First-principles data

formula & space group & system & theory & remark & result \\
\hline
o-phase Hf$_{0.5}$Zr$_{0.5}$O$_2$ with W(001) top and bottom electrodes and 6.0 added O per nm² & - & Hf atom (bonded to 7 O at 2.09 to 2.27 Å; 2.3 Å from the defect's centre; 2.8 Å into the orthorhombic Hf0.5Zr0.5O2 from the electrode's outer plane that the polarization points away from) at an O vacancy (3.9 Å into the orthorhombic Hf0.5Zr0.5O2 from the electrode's outer plane that the polarization points away from) in a stack & PBEsol ΔSCF on r²SCAN geometries & atoms' shifts narrowly missed their lab check; one small model of the interface; the stack has a lower, rebuilt form; includes a wider rearrangement of the stack; a final state screened by an electron from the metal, up to 1 eV under the poorly screened one; the shift's zero is unsure by a few tenths of an eV; the frozen core made Hf's shifts 21% too large in test molecules & core-level Hf 4f binding-energy shift (relative to the mean line 3 to 5.5 Å from the metal in the orthorhombic Hf0.5Zr0.5O2 without the defect) -0.11 eV; initial-state part of the Hf 4f shift (relative to the mean line 3 to 5.5 Å from the metal in the orthorhombic Hf0.5Zr0.5O2 without the defect) 0.16 eV; final-state (screening) part of the Hf 4f shift (relative to the mean line 3 to 5.5 Å from the metal in the orthorhombic Hf0.5Zr0.5O2 without the defect) -0.27 eV \\
single H2O inserted as an intact molecule or an OH pair into an a-InGaZnO$_4$ model cooled at 3 K/ps & - & at a site beside a void where it rests at charge 0 as two hydroxyls, with O bonded to Zn at 1.94 Å, Zn at 2.10 Å, In at 2.24 Å, and O bonded to Zn at 2.13 Å, In at 2.23 Å, In at 2.26 Å & DD-PBE0 & a learned potential made the glass; not checked against measurements, and a related check on crystals missed; one site in one model & energy difference ΔE (two hydroxyls minus intact molecule) -0.59 eV \\
gaseous SeMe⁻ & - & anion of: methylselenium & ωB97M-V//ωB97X-D3(BJ) & - & GS spin multiplicity 1 \\
half-reaction [Pd(OH)$_3$(H$_2$O)$_3$]⁺(aq) + 2 e⁻ → [Pd(OH)$_3$(H$_2$O)]⁻(aq) + 2 H$_2$O & - & - & PBE0-D3(BJ)/SMD//B3LYP-D4 with no outer waters and a literature proton hydration energy & the same calculation in ωB97M-V/SMD missed its lab check; the method's mean absolute error on like measurements is 0.38 V & standard-state reduction potential referenced to SHE 1.11 V \\
the reaction Ta(CH3)* → Ta* + CH3* on Al-terminated Al3Ta(110) & - & - & optB88-vdW//rev-vdW-DF2 & the same calculation in rev-vdW-DF2 missed its lab check & activation barrier relative to the adsorbed reactant 0.91 eV \\
amorphous HfO2 with 6.7 OH per nm² & - & reaction O-H* + SiMe2(NMe2)2 → O-SiMe2(NMe2)* + HNMe2 (SiMe2(NMe2)2 = bis(dimethylamino)dimethylsilane), 1.19 nm² cell, gas at 10 Pa & transition-state theory on ωB97M-V//r²SCAN+rVV10 & r2SCAN+rVV10 missed its lab check on sticking probabilities; one patch of a glass that a learned potential made & Arrhenius E$_a$ of the reaction from the adsorbed state at 250 °C 0.79 eV; log10 of the rate constant from the adsorbed state in s⁻¹ at 250 °C 3.3; log10 of the rate constant of the reverse reaction in s⁻¹ at 250 °C 2.8; base-10 logarithm of the reactive sticking coefficient, 250 °C -4.5 \\
Ge(100)-(2×1):H with one H per dimer atom versus amorphous SiO$_2$ with 4.1 OH nm⁻² & - & initial uptake of SiH4 with no inhibitor, precursor at 10 Pa & transition-state theory on ωB97M-V//r²SCAN+rVV10 (no better than guessing on published processes) & r2SCAN+rVV10 missed its lab check on sticking probabilities; first steps on ideal surfaces, not a film's selectivity; one patch of a glass that a learned potential made; the slab has a lower form; this approach missed its lab check on selectivity & base-10 logarithm of the ratio of uptake rates on H-passivated Ge versus SiO$_2$ at 400 °C -3.5; base-10 logarithm of the ratio of uptake rates on H-passivated Ge versus SiO$_2$ at 500 °C -2.9; base-10 logarithm of the ratio of uptake rates on H-passivated Ge versus SiO$_2$ at 600 °C -2.4 \\
polar orthorhombic (Pca21) Hf0.5Zr0.5O2 with Sr on 6.25% of the cation sites and compensating vacancies on 3.12% of the O sites & - & stress-free, one quasi-random Hf15Zr15Sr2O62 cell & LDA & - & ⟨ε^S⟩, static relative permittivity 23.1; static dielectric constant along the long a axis at fixed strain 20.5; clamped static relative permittivity along b 23.6; polar-axis (c) static dielectric constant, strain-clamped 25.1 \\
amorphous In-Ga-Zn oxide (In:Ga:Zn = 2:1:1) & - & O vacancy (charge +1; the missing O was bonded to 3 In and 1 Zn; nearest metals In at 2.1 Å, Zn at 2.2 Å, In at 2.3 Å, In at 2.5 Å and Ga at 3.3 Å) & r2SCAN & not checked against measurements; a learned potential made the glass; it may ionize in a larger cell; this form is never the stable one in HSE06 & standard deviation σ of the entire In, Ga and H hyperfine pattern in ESR 208.7 mT; RMS field spread σ$_B$ of the whole In, Ga and H EPR hyperfine pattern about its center of gravity (largest single-nucleus contribution excluded) 138.5 mT; spin participation number divided by the number of atoms in the cell (N ≈ 170) 0.129 \\
interstitial In in borosilicate glass at 4 B : 15 Si & - & charge 0, mean over cells' lowest sites & r2SCAN & not checked against measurements; the glass is a bond-switching model & solution energy referenced to bulk In 2.02 eV; solution energy relative to a free In atom -0.37 eV \\
polar orthorhombic (Pca21) ZrO$_2$ with Si on 6.25% of the cation sites & - & clamped to the polar phase's (001) plane at +2% biaxial strain, in its own lowest orientation, one quasi-random Zr30Si2O64 cell & r²SCAN+rVV10 & the best-oriented polar phase is strongly distorted & crystal volume per cation-sublattice site 34.80 Å³; average biaxial film stress σ$_f$ (compressive negative) 5.2 GPa \\
F dopant at the O site of amorphous In-Zn-O with cation ratio In:Zn = 5:1 & - & at an O site originally bonded to In at 2.09 Å, In at 2.10 Å, In at 2.16 Å, Fermi level at the conduction band minimum, against ½F2 and ½O2 & r2SCAN & a learned potential made the glass; not checked against measurements; one site in one model; may include the glass's own relaxation; the ion has left its site, so it's more like an interstitial near a neutral vacancy; in a larger cell the conduction band may take its electrons & formation energy at charge -1 1.00 eV \\
bare Cu(111) & - & ordered monolayer of the amine C10H6F17N (R-NH2 → RNH2*, R = 1H,1H,2H,2H-perfluorodecyl) & rev-vdW-DF2 & not checked against measurements; a small difference, which magnifies errors & incremental reaction energy per added molecule (2.60 → 3.04 nm⁻², negative if exothermic) -1.6 eV; incremental reaction energy per added molecule (3.04 → 3.64 nm⁻², negative if exothermic) -0.7 eV \\
a free-standing (110) film of 5 cation layers cut from zinc blende (F-43m) AlN & - & indexed on a 4.4 × 4.4 × 4.4 Å cell, bare & one-shot HSE06 on r²SCAN+rVV10 orbitals and geometries & not checked against measurements & surface energy γ (mean of both faces) 2.5 J m⁻²; relative energy (bulk P63mc wurtzite taken as zero) 880.4 meV per cation; energy of the crystal that it was cut from relative to the bulk wurtzite (P63mc) phase 51.4 meV per cation \\
wurtzite GaN & P63mc & interstitial H & DD-RSH-CAM & this method missed its lab check & highest stable charge state 1 e; lowest stable net charge -1 e \\
neutral Si atom interacting with a neutral Lu atom in vacuum & - & lowest electronic state found, relative to the separate atoms & scalar-relativistic LDA & not checked against measurements & interaction energy at a separation of 1.2 Å 45.81 eV; interaction energy at a separation of 1.3 Å 28.93 eV; interaction energy at a separation of 1.4 Å 18.18 eV; interaction energy at a separation of 1.5 Å 11.22 eV; interaction energy at a separation of 1.6 Å 6.615 eV; interaction energy at a separation of 1.8 Å 1.346 eV \\